DFT results

According to r²SCAN, GaAs (gallium monoarsenide) [F-43m, cubic] (stretched along [111], otherwise unconstrained) has a length of the most stretched Ga–As bond at 12.5% tensile strain of 2.725 Å, a length of the most stretched Ga–As bond at 15% tensile strain of 2.814 Å and a length of the most stretched Ga–As bond at 17.5% tensile strain of 2.913 Å.